Cr4SiSe8 (space group F-43m) / DFT (r2SCAN) / maximum local moment m_max 2.90 μB / magnetization 0.00 T / energetic preference for ferromagnetism over the lowest-lying alternative ordering -7 meV per magnetic atom